{"formula": "hydroxylated α-cristobalite SiO2(101) (single silanols, 4.9 OH/nm²)", "case": "band of the O-H stretch of hydrogen-bonded OH bonded to Ge (mixed with the O-H stretch of hydrogen-bonded OH bonded to Si; the lower in wavenumber of 2 such; one mode per cell) at the reacting site before the step Ge-O-H* + HfCl4 → Ge-O-HfCl3* + HCl (earlier: GeCl4 binds at O-H and loses Cl as HCl, then H2O replaces the grafted group's Cl with OH, releasing HCl (three times)), 1.6 nm² cell", "xc": "DFT (PBEsol)", "remark": "not checked against measurements; rough, from few k-points", "I_IR per cell (in-plane, x + y) [km/mol]": 540}